Calculated properties

With r²SCAN, we obtain for cubic Mo3Si (space group Pm-3n) (Cr3Si-type structure, in tension along [110], other stresses relaxed) a true tensile stress (at 1% tensile strain) of 3.24 GPa, a true tensile stress (at 2.5% tensile strain) of 7.76 GPa, a true tensile stress (at 5% tensile strain) of 14.4 GPa, a true tensile stress (at 7.5% tensile strain) of 20.0 GPa, a true tensile stress (at 10% tensile strain) of 24.3 GPa and a true tensile stress (at 12.5% tensile strain) of 27.4 GPa.
Calculations on the gas-phase dissociative electron attachment e⁻ + Co(EtCp)(OH) → Co(OH) + EtCp⁻ with PBE0-D3(BJ)//ωB97X-D3(BJ) (remark: not checked against measurements) yield a thermochemical threshold energy at 0 K of 1.83 eV.